Compound  Theory  Remark  Result
NH₃* + O* → NH₂* + OH* on Si-terminated C54-TiSi₂(111)  harmonic transition-state theory on RPBE//rev-vdW-DF2  -  log10(kf/s⁻¹) at 200 °C, per site at unit coverages 7.1; log10(kf/s⁻¹) at 300 °C, per site at unit coverages 8.0; log10(kf/s⁻¹) at 400 °C, per site at unit coverages 8.6; log10(k_rev/s⁻¹) at 300 °C, per site at unit coverages 9.9
the reaction Mo(NH2)Br* → Mo(HBr)(NH)* on Mo/N-terminated β-Mo2N(001)  harmonic transition-state theory on RPBE//rev-vdW-DF2  the program warned about an electronic state; only an estimate, as no saddle converged  lg(k_fwd/s⁻¹) at 200 °C -11.7; lg(k_fwd/s⁻¹) at 300 °C -7.2; lg(k_fwd/s⁻¹) at 400 °C -3.9